Zn₂CuPtBa₄ (space group Amm2)
functional: r2SCAN+rVV10
plasma frequency: 1.98 eV
rms Fermi velocity: 2.64 ×10⁵ m/s
resistivity times mean free path: 37.9 ×10⁻¹⁶ Ω m²
lowest plasma frequency: 1.37 eV
highest plasma frequency: 2.33 eV
resistivity times mean free path along best axis: 29.1 ×10⁻¹⁶ Ω m²

β-zinc diphosphate (space group C2/m), Cu_Zn center, in the growth that favours it most
functional: r2SCAN with HSE06 band edges
formation energy with Fermi level at valence band top (charge +1): -0.76 eV
formation energy with Fermi level at valence band top (charge 0): 0.05 eV